Calculated properties

revTPSS run on monoclinic Sn2Cd2P3Sb (No. 5) (remark: doubtful: it includes the strain energy of another functional's geometry) finished: formation energy = 0.0 eV per atom
LAK run on hexagonal Pd5Yb (No. 191) (remark: doubtful: it includes the strain energy of another functional's geometry) finished: formation energy = -0.4 eV per atom
r²SCAN run on cubic tantalum(II) oxide (TaO) (No. 221) finished: formation energy = -2.2 eV per atom
HSE run on tetragonal CoTa2 (No. 140) finished: formation energy = -0.1 eV per atom